First-principles data

HSE06 hybrid DFT gives tetragonal MoCs2OBr5 (I4mm) (-1.5% biaxial strain in the (001) plane) a lattice strain perpendicular to the (001) planes of 1.328 %. r²SCAN+rVV10 predicts that 2H-WS2 (P63/mmc) (+0.75% uniaxial strain along [11-20]) has a strain energy per atom of 0.734 meV/atom and a longitudinal stress in uniaxial tension (+) or compression (−) of 1.761 GPa. PBEsol+D3 predicts that rhombohedral CdZn2TeO6 (R3) has a m_e* of 0.22 m₀. DD-r²SCANH gives rhombohedral KFrI2 (R-3m) (-1.5% biaxial strain in the (0001) plane) a computed electronic band gap of 6.2 eV.